## Cu4TiTe4(112) surface (No. 121), top layer Cu, then 2 Cu, Cu and 4 Te, from the bulk band edges
HSE06 results
conduction band minimum below the vacuum level: 3.99 eV

## C4H14F2N2O10P2U2 (P-1), (10-2) surface, ending in OF over 2 H, from the bulk band edges
r2SCAN+rVV10 results
conduction band minimum below the vacuum level: 4.51 eV